Calculations on amorphous Al30Si30Y26P14 oxide with r2SCAN+rVV10 (remark: a learned potential made the glass; this method failed its lab check; its conductivities tend to be low) yield a thermal conductivity at 600 K from Allen-Feldman theory of 0.902 W/(m·K). Calculations on 83.8ZnO–11.5MgO–4.7Ga2O3 glass (mol%) with r2SCAN+rVV10 (remark: a learned potential made the glass; this method failed its lab check; its conductivities tend to be low) yield a thermal conductivity at 600 K from Allen-Feldman theory of 0.862 W/(m·K). Calculations on Hf0.6Al0.4O0.72N0.72 glass with r2SCAN+rVV10 (remark: a learned potential made the glass; this method failed its lab check; its conductivities tend to be low) yield a thermal conductivity at 100 K from Allen-Feldman theory of 0.338 W/(m·K), a thermal conductivity at 150 K from Allen-Feldman theory of 0.482 W/(m·K), a thermal conductivity at 200 K from Allen-Feldman theory of 0.602 W/(m·K), a thermal conductivity at 250 K from Allen-Feldman theory of 0.694 W/(m·K), a thermal conductivity at 400 K from Allen-Feldman theory of 0.854 W/(m·K) and a thermal conductivity at 500 K from Allen-Feldman theory of 0.907 W/(m·K). Calculations on amorphous Ge40Si27Se33 with r2SCAN+rVV10 (remark: a learned potential made the glass; this method failed its lab check; its conductivities tend to be low) yield a thermal conductivity at 600 K from Allen-Feldman theory of 0.257 W/(m·K).